{"formula": "trivanadium tetrasulfide (V3S4)", "sg": "#176", "xc": "DFT-r2SCAN", "mean phonon frequency (V) [cm-1]": 207, "mean phonon frequency (S) [cm-1]": 281}
{"formula": "Ag3SbTe4", "sg": "#31", "xc": "r2SCAN+rVV10", "mean phonon frequency [cm-1]": 96, "Debye temperature of the mean phonon frequency [K]": 184, "widest phonon gap [cm-1]": 23, "zero point energy [meV/atom]": 17.9, "isochoric specific heat at 298 K [J/(g K)]": 0.204}
{"formula": "Cs3(HSeO4)(SeO4)", "sg": "P21/m", "xc": "DFT-r2SCAN", "mean phonon frequency (Cs) [cm-1]": 60, "mean phonon frequency (H) [cm-1]": 1535, "mean phonon frequency (Se) [cm-1]": 319, "mean phonon frequency (O) [cm-1]": 416}
{"formula": "CoCrO4", "sg": "Cmcm", "xc": "r2SCAN+U", "mean phonon frequency (Co) [cm-1]": 198, "mean phonon frequency (Cr) [cm-1]": 447, "mean phonon frequency (O) [cm-1]": 450}